Simulation summary

- Ti₂VAu in Ama2: r²SCAN quadrupole coupling size (Au) 45.1 MHz, highest NQR line (Au) 24.3 MHz
- La2Au2In in P4/mbm: r²SCAN quadrupole coupling size (Au) 352 MHz, highest NQR line (Au) 176 MHz
- Ti₄Rh₂In₅ in P2/m: r²SCAN elastic constant (C25) 7.5 GPa
- HgCd4Te5 in R3m: r²SCAN+rVV10 field gradient Vzz (Hg) -0.37 ×10²¹ V/m², field gradient's asymmetry (Hg) 0.00, quadrupole coupling size (Hg) 3.48 MHz, highest NQR line (Hg) 1.74 MHz
- NiAl(110) on LaScO3(010) (orthorhombic perovskite structure): r²SCAN+rVV10 spacing 1.96 Å
- Ca₂MgIr₃ in P6₃/mmc: r²SCAN Curie temperature 37 K
- Pm3̄m Fe₄N(100)/I4₁md TaP(001) junction: r²SCAN+rVV10 (remark: the work of separation and contact potential missed their lab checks) work of separation 3.88 J/m², shortest distance across 2.22 Å, contact potential 0.04 eV
- film of Pnma LaInO₃(110) on R3̄m GeSb₂Te₄(0001): r²SCAN+rVV10 with HSE06 band edges (remark: this method missed its lab check) conduction offset (film less substrate) 2.63 eV
- Li₃SrOsN₃ in R3̄, 189Os Mössbauer spectrum: r²SCAN quadrupole coupling (Os) 4.65 mm/s, field gradient Vzz (Os) 6.52 ×10²¹ V/m², field gradient's asymmetry (Os) 0.06
- HgInPSe in R3m: r²SCAN+rVV10 field gradient Vzz (Hg) -23.3 ×10²¹ V/m², field gradient's asymmetry (Hg) 0.00, quadrupole coupling size (Hg) 218 MHz, highest NQR line (Hg) 109 MHz
- CdAl₄As₄Se in R3m: HSE06 + spin-orbit coupling undoped carriers of each sign (900 K) 1.2e+14 per cm³
- amorphous Al0.9Pr0.1O1.5 on 4H-SiC: r²SCAN (remark: a learned potential made the glass) insulator density 3.436 g/cm³, insulator's optical permittivity 2.838
- Bi2Sb2Te3Se3 in R3m, electrons: HSE06 + spin-orbit coupling highest power factor over relaxation time (with a coefficient of at least 100 microvolt per K, 600 K) 3.3 ×10¹⁰ W/(m K² s), highest power factor over relaxation time (with a coefficient of at least 100 microvolt per K, 900 K) 7.2 ×10¹⁰ W/(m K² s)
- PtCuAu₆ in P4/mmm: r²SCAN field gradient Vzz (Pt) 1.91 ×10²¹ V/m², field gradient's asymmetry (Pt) 0.00
- NiIr₂Pt in Pmm2: r²SCAN Curie Weiss temperature 51 K
- ordered CuInSe₁.₅S₀.₅ in C2: r²SCAN rms displacement at 298 K (Cu, a) 0.137 Å, rms displacement at 298 K (Cu, b) 0.137 Å, rms displacement at 298 K (Cu, c) 0.139 Å, rms displacement at 298 K (In, a) 0.110 Å, rms displacement at 298 K (In, b) 0.111 Å, rms displacement at 298 K (In, c) 0.110 Å
- CsAuSiS₃ in C2/m: r²SCAN+rVV10 field gradient Vzz (Au) -57.9 ×10²¹ V/m², field gradient's asymmetry (Au) 0.01
- η-TiNi₃, p-type carriers: r²SCAN + spin-orbit coupling (remark: The undoped crystal's own electrons and holes change the coefficient by 10 μV/K or more up to 10²¹ per cm³ at 300 K, up to 10²¹ at 600 K and up to 10²¹ at 900 K, and the second set's often at heavier doping and lower temperature too. Those values, of which some even have their sign reversed, hang on the overlap, and on giving electrons and holes the same relaxation time) highest power factor over relaxation time (300 K) 0.17 ×10¹⁰ W/(m K² s), highest power factor over relaxation time (900 K) 2.6 ×10¹⁰ W/(m K² s)
- Sr2Al in I4/mmm: r²SCAN plasma frequency 3.12 eV, rms Fermi velocity 5.88 ×10⁵ m/s, resistivity times mean free path 31.6 ×10⁻¹⁶ Ω m², lowest plasma frequency 1.34 eV, highest plasma frequency 3.70 eV, resistivity times mean free path along best axis 23.2 ×10⁻¹⁶ Ω m²
- LiFe(AsO₄)(CO₃) in P1: r²SCAN+U shifted to the HSE06 gap direct absorption at 589 nm 3.1 per μm
- In₇Ga₂ in P3̄1m: r²SCAN energy above hull 74 meV/atom
- TiV₃Fe₄ in P4/mmm: r²SCAN + spin-orbit coupling magnetic anisotropy constant -0.0084 MJ/m³, magnetic anisotropy energy -0.0008 meV per magnetic atom
- TiTa₁₄Cr in Cmmm: r²SCAN + spin-orbit coupling orbital moments (spins along a, Ti) -0.099 μB, orbital moments (spins along b, Ti) -0.090 μB
- K₃CmO₃ in Imma: r²SCAN shifted to the HSE06 gap onset of direct absorption at 10 per μm 4.38 eV